With r2SCAN meta-GGA, we obtain for a Cl dopant on an O site (site 2 of 4) in potassium iodate (R3) (1-in-24 replacement) (remark: doubtful: the k-mesh, or the interpolation on it, may be too coarse) a calculated widest gap near the Fermi level of 1.839 eV. When undoped KIO3 (P1) is measured, the optical gap is 4.02 eV (single crystal, 298 K, optical absorption edge).